With HSE06 on r2SCAN geometries, we obtain for an In atom (bonded to 5 O; 3.92 Å from the defect) at an O vacancy holding one H (charge +1; as H on metal; the missing O was bonded to 3 In; nearest metals In at 2.0 Å, In at 2.0 Å, In at 2.2 Å, Ga at 3.5 Å and Zn at 3.7 Å) in a-InGaZnO (In:Ga:Zn = 3:1:2) (remark: such values missed their lab check, which had only other elements; a learned potential made the glass) a C_Q (e²qQ/h) of ¹¹⁵In of 218 MHz. Calculations on an In atom (bonded to 6 O; 3.52 Å from the defect) at an O vacancy (charge +2; the missing O was bonded to 3 In and 1 Zn; nearest metals In at 2.2 Å, Zn at 2.3 Å, In at 2.4 Å, In at 2.6 Å and Ga at 3.1 Å) in amorphous-phase InGaZnO4 with DFT (r2SCAN) (remark: such values missed their lab check, which had only other elements; a learned potential made the glass) yield a C_Q (e²qQ/h) of ¹¹⁵In of -162 MHz and an EFG asymmetry parameter η of 0.31. With LAK on r2SCAN geometries, we obtain for an In atom (bonded to 5 O at 2.06 to 2.32 Å) in a-InGaZnO (In:Ga:Zn = 1:3:2) (pristine structure from quench run 1) (remark: such values missed their lab check, which had only other elements; a learned potential made the glass) a C_Q (e²qQ/h) of ¹¹⁵In of 397 MHz. With HSE06 on r2SCAN geometries, we obtain for an In atom (bonded to 4 O; to 5 O without the defect; 2.53 Å from the defect) at an O vacancy (charge 0; the missing O was bonded to 4 In; nearest metals In at 1.8 Å, In at 2.2 Å, In at 2.3 Å, In at 2.5 Å and In at 3.7 Å) in amorphous In-Ga-Zn oxide (In:Ga:Zn = 5:1:3) (remark: such values missed their lab check, which had only other elements; a learned potential made the glass) a C_Q (e²qQ/h) of ¹¹⁵In of 329 MHz. With LAK on r2SCAN geometries, we obtain for an In atom (bonded to 6 O; 2.51 Å from the defect) at interstitial H (charge +1; as a hydroxyl; nearest metals In at 2.5 Å, In at 2.7 Å, In at 2.7 Å, In at 2.9 Å and In at 3.2 Å) in a-InGaO (In:Ga = 3:1) (remark: such values missed their lab check, which had only other elements; a learned potential made the glass) a C_Q (e²qQ/h) of ¹¹⁵In of 146 MHz. Calculations on an In atom (bonded to 4 O at 2.02 to 2.12 Å) in amorphous In-Ga-Zn oxide (In:Ga:Zn = 4:1:1) (defect-free, quenched sample 1) with LAK on r2SCAN geometries (remark: such values missed their lab check, which had only other elements; a learned potential made the glass) yield a C_Q (e²qQ/h) of ¹¹⁵In of 208 MHz. With DFT (r2SCAN), we obtain for an In atom (bonded to 5 O; 2.82 Å from the defect) at interstitial H (charge -1; as a hydroxyl; nearest metals In at 2.5 Å, In at 2.5 Å, In at 2.6 Å, In at 2.8 Å and In at 2.8 Å) in amorphous In2O3 (remark: such values missed their lab check, which had only other elements; a learned potential made the glass; it may ionize in a larger cell; metals trap two of the electrons, and in HSE06 such forms are almost never as stable as charge +1; includes a lasting rearrangement of the glass) a C_Q (e²qQ/h) of ¹¹⁵In of 126 MHz and an EFG asymmetry parameter η of 0.52. Calculations on an In atom (bonded to 4 O; to 5 O without the defect; 2.63 Å from the defect) at an O vacancy (charge 0; the missing O was bonded to 2 In, 1 Ga and 1 Zn; nearest metals Zn at 1.7 Å, Ga at 1.7 Å, In at 2.6 Å, In at 3.0 Å and In at 3.7 Å) in a-InGaZnO (In:Ga:Zn = 3:2:1) with HSE06 on r2SCAN geometries (remark: such values missed their lab check, which had only other elements; a learned potential made the glass) yield a C_Q (e²qQ/h) of ¹¹⁵In of -409 MHz. Calculations on an In atom (bonded to 6 O; 3.90 Å from the defect) at interstitial H (charge +1; as a hydroxyl; nearest metals In at 2.5 Å, Ga at 2.6 Å, In at 2.7 Å, In at 2.7 Å and In at 2.8 Å) in a-InGaZnO (In:Ga:Zn = 3:1:1) with DFT (r2SCAN) (remark: such values missed their lab check, which had only other elements; a learned potential made the glass) yield a C_Q (e²qQ/h) of ¹¹⁵In of 183 MHz and an EFG asymmetry parameter η of 0.54. With r2SCAN with semicore states, we obtain for an In atom (bonded to 5 O at 2.03 to 2.22 Å) in a-InGaZnO (In:Ga:Zn = 4:2:3) (pristine structure from quench run 5) (remark: such values missed their lab check, which had only other elements; a learned potential made the glass) a C_Q (e²qQ/h) of ¹¹⁵In of 336 MHz. With HSE06 on r2SCAN geometries, we obtain for an In atom (bonded to 6 O; 2.76 Å from the defect) at interstitial H (charge -1; as H on metal; nearest metals In at 1.8 Å, In at 2.1 Å, In at 2.8 Å, In at 2.8 Å and In at 2.8 Å) in a-InGaZnO (In:Ga:Zn = 10:1:1) (remark: such values missed their lab check, which had only other elements; a learned potential made the glass; usually not the lowest form at this charge) a C_Q (e²qQ/h) of ¹¹⁵In of 174 MHz. Calculations on an In atom (bonded to 6 O; 2.89 Å from the defect) at interstitial H (charge -1; as H on metal; nearest metals Zn at 1.6 Å, In at 1.9 Å, Ga at 2.8 Å, In at 2.9 Å and In at 2.9 Å) in a-InGaZnO (In:Ga:Zn = 1:2:1) with HSE06 on r2SCAN geometries (remark: such values missed their lab check, which had only other elements; a learned potential made the glass; usually not the lowest form at this charge) yield a C_Q (e²qQ/h) of ¹¹⁵In of 305 MHz. With LAK on r2SCAN geometries, we obtain for an In atom (bonded to 5 O at 2.04 to 2.23 Å) in a-InGaZnO (In:Ga:Zn = 1:1:2) (pristine structure from quench run 2) (remark: such values missed their lab check, which had only other elements; a learned potential made the glass; the sign means little, as η is near 1) a C_Q (e²qQ/h) of ¹¹⁵In of -308 MHz. With HSE06 on r2SCAN geometries, we obtain for an In atom (bonded to 6 O; 3.36 Å from the defect) at an O vacancy holding two H (charge +2; as one H on metal and a hydroxyl; the missing O was bonded to 2 In and 1 Zn; nearest metals Zn at 1.9 Å, In at 2.0 Å, In at 2.3 Å, In at 3.2 Å and In at 3.4 Å) in a-InZnO (In:Zn = 1:1) (remark: such values missed their lab check, which had only other elements; a learned potential made the glass) a C_Q (e²qQ/h) of ¹¹⁵In of -141 MHz. Calculations on an In atom (bonded to 5 O and 1 H; to 5 O without the defect; 2.04 Å from the defect) at interstitial H (charge -1; as H on metal; nearest metals In at 1.9 Å, In at 2.0 Å, In at 2.2 Å, Zn at 2.9 Å and Ga at 3.2 Å) in amorphous In-Ga-Zn oxide (In:Ga:Zn = 2:2:1) with DFT (r2SCAN) (remark: such values missed their lab check, which had only other elements; a learned potential made the glass; usually not the lowest form at this charge) yield a C_Q (e²qQ/h) of ¹¹⁵In of -339 MHz and an EFG asymmetry parameter η of 0.46.